Computed values

MoCrCoIr [Pmmm] by r²SCAN => average Bader volume per Mo atom 13.5 Å3, average Bader volume per Cr atom 9.9 Å3, average Bader volume per Co atom 11.3 Å3, average Bader volume per Ir atom 18.2 Å3
NdPtIn [No. 189] by r²SCAN => average Bader volume per Nd atom 19.8 Å3, average Bader volume per Pt atom 27.6 Å3, average Bader volume per In atom 21.8 Å3
W4Cr5 [No. 139] by r²SCAN => average Bader volume per W atom 16.8 Å3, average Bader volume per Cr atom 11.9 Å3
orange mercury(II) iodide [No. 141] by r2SCAN+rVV10 => average Bader volume per Hg atom 28.0 Å3, average Bader volume per I atom 46.3 Å3
Ca2Ta2VO8 [No. 15] by r2SCAN+U => average Bader volume per Ca atom 11.4 Å3, average Bader volume per Ta atom 9.6 Å3, average Bader volume per V atom 10.6 Å3, average Bader volume per O atom 13.4 Å3
BiSc6Se3 [P21/m] by r²SCAN => average Bader volume per Bi atom 39.0 Å3, average Bader volume per Sc atom 15.7 Å3, average Bader volume per Se atom 31.3 Å3
KDy2Cl7 [No. 14] by r2SCAN+rVV10 => average Bader volume per K atom 21.9 Å3, average Bader volume per Dy atom 15.0 Å3, average Bader volume per Cl atom 30.5 Å3
KSr2Cd2Sb3 [No. 62] by r2SCAN+rVV10 => average Bader volume per K atom 22.5 Å3, average Bader volume per Sr atom 20.9 Å3, average Bader volume per Cd atom 25.0 Å3, average Bader volume per Sb atom 45.8 Å3
K2Ca2USe6 [No. 12] by r2SCAN+rVV10 => average Bader volume per K atom 22.2 Å3, average Bader volume per Ca atom 13.9 Å3, average Bader volume per U atom 18.7 Å3, average Bader volume per Se atom 40.2 Å3
Ag4AuIn [No. 65] by r²SCAN => average Bader volume per Ag atom 17.4 Å3, average Bader volume per Au atom 21.4 Å3, average Bader volume per In atom 17.1 Å3
NbVRu [No. 129] by r²SCAN => average Bader volume per Nb atom 16.8 Å3, average Bader volume per V atom 10.3 Å3, average Bader volume per Ru atom 18.0 Å3
KAuThSe3 [No. 63] by r2SCAN+rVV10 => average Bader volume per K atom 21.1 Å3, average Bader volume per Au atom 24.3 Å3, average Bader volume per Th atom 21.3 Å3, average Bader volume per Se atom 33.2 Å3